compound; system; functional; remark; Ga 2p BE shift vs. mean Ga BE of the defect-free film [eV]
low-density a-InGaZnO₄ (ρ = 4.75 g/cm³); "Ga atom (with a share of the trapped electrons; neighbours O at 1.94, 1.97 and 1.98 Å; nearest metal Zn at 2.55 Å; 1.5 Å from the defect) at an O vacancy (charge 0; the missing O was bonded to 1 Ga and 2 Zn; nearest metals Ga at 1.5 Å, Zn at 1.7 Å, Zn at 2.8 Å, In at 3.1 Å and Ga at 3.6 Å)"; LAK ΔSCF on r2SCAN geometries; "not checked against measurements; a learned potential made the glass"; -0.09